DFT results

According to HSE06 hybrid DFT, ZnGa2Se4 (space group P-42m) has an energy of formation of -0.77 eV per atom.

According to SCAN+rVV10, Zn₄Rh₃Ru₃Cr₂ (space group Pmmm) (1 + 1 superlattice) (remark: doubtful: it includes the strain energy of another functional's geometry) has an energy of formation of -0.11 eV per atom.

At the vdW-DF2 level, Mg2PtCu3 (space group R-3m) (remark: doubtful: it includes the strain energy of another functional's geometry) shows an energy of formation of -0.36 eV per atom.

According to HSE06 hybrid DFT, L12 Co₃V (remark: doubtful: it includes the strain energy of another functional's geometry) has an energy of formation of 0.34 eV per atom.

At the HSE06 hybrid DFT level, CuSrBaO₃ (space group Pmmn) (2 + 2 superlattice) shows an energy of formation of -2.00 eV per atom.

At the DFT (PBEsol) level, AlAuPt (space group Cmmm) (1 + 1 superlattice) shows an energy of formation of -0.57 eV per atom.

At the DFT (PBEsol) level, Cu₄SmLaMg₂ (space group P6̄m2) (1 + 1 superlattice) shows an energy of formation of -0.11 eV per atom.

At the DFT (PBEsol) level, FeMoV₆ (space group Pm3̄) shows an energy of formation of -0.06 eV per atom.

According to DFT (PBEsol), Sc2SeSF2 (space group P4mm) (1 + 1 superlattice) has an energy of formation of -2.70 eV per atom.

According to DFT (PBEsol), NiWBaAs₂ (space group I4̄m2) has an energy of formation of -0.48 eV per atom.

According to DFT-LDA, ZrCeSr₂N₄ (space group P2/m) (1 + 1 superlattice) (remark: doubtful: it includes the strain energy of another functional's geometry) has an energy of formation of -1.57 eV per atom.

According to DFT (PBEsol), AgCuP₂N₄ (space group I4̄) (1 + 1 superlattice) (remark: doubtful: two programs disagree under PBEsol) has an energy of formation of -0.21 eV per atom.